MoGaAs [P4/nmm] (on the lattice of TaGaAs) was studied in HSE06, where its density of states within about 0.2 eV of the Fermi level equals 0.069 states/eV per atom.
Within mTASK, TiSiC2 [#115] is found to have a computed smallest direct gap of 0.788 eV.
KNa4CuO2Se [#123] was studied in PBEsol, where its mean electron effective mass equals 0.57 m_e.
In3GaPSb3 [R3m] was studied in r²SCAN+D4, where its computed band gap equals 0.00 eV.